{"compound": "AlTe", "space_group": "P63/mmc", "method": "optB86b-vdW", "net magnetic moment [μB/atom]": 0.00}
{"compound": "ZrTi2O6", "space_group": "P1", "method": "r2SCAN", "net magnetic moment [μB/atom]": 0.00}
{"compound": "NdH2Br", "space_group": "R-3m", "method": "r2SCAN+rVV10", "remark": "4f moments left out", "net magnetic moment [μB/atom]": 0.00}
{"compound": "Ta3Te2", "space_group": "I4/mmm", "method": "rev-vdW-DF2", "net magnetic moment [μB/atom]": 0.00}
{"compound": "MgMo2O7", "space_group": "P21/c", "method": "SCAN", "net magnetic moment [μB/atom]": 0.00}
{"compound": "Lu2Ni2Al", "space_group": "Immm", "method": "r2SCAN", "net magnetic moment [μB/atom]": 0.00}
{"compound": "Hf3Mo2N3", "space_group": "I4/mmm", "method": "r2SCAN", "net magnetic moment [μB/atom]": 0.00}
{"compound": "Hf2Zr3N4", "space_group": "C2/m", "method": "r2SCAN+rVV10", "net magnetic moment [μB/atom]": 0.00}
{"compound": "ZnBe2S3", "space_group": "Fdd2", "method": "HSE06", "net magnetic moment [μB/atom]": 0.00}
{"compound": "Gd2Pt2Cd", "space_group": "P4/mbm", "method": "r2SCAN", "remark": "the magnetic order is undecided", "net magnetic moment [μB/atom]": 0.00}
{"compound": "Ni2SbTe2", "space_group": "P63/mmc", "method": "rVV10", "net magnetic moment [μB/atom]": 0.00}
{"compound": "Ba3YCr4(PO4)8", "space_group": "C2", "method": "r2SCAN+U", "remark": "the magnetic order is undecided", "net magnetic moment [μB/atom]": 0.19}